At the r²SCAN+rVV10 level, Cr(CO)6 adsorbed on α-cristobalite SiO2(101) with 4.9 × 10¹⁴ single silanols per cm² (non-dissociative adsorption, θ = 0.61 nm⁻²) (remark: this method missed its lab check) shows an adsorbate binding energy Eb (more negative = stronger binding) of -0.55 eV.
At the RPA@PBEsol//r²SCAN+rVV10 level, SiMe3Cl adsorbed on Si(111), with one H on each top Si atom (non-dissociative adsorption, θ = 0.87 nm⁻²) (remark: not checked against measurements) shows an adsorbate binding energy Eb (more negative = stronger binding) of -0.22 eV.